PET-OMAD-S (machine-learned potential) gives Ti3TaNb2GeSi2 [Ima2, no. 46] an atomic volume of 15.7 A^3/atom.
optB86b-vdW predicts that Ru2CoAl2 [I4/mmm, no. 139] has a net magnetic moment μ of 0.53 μ_B/atom.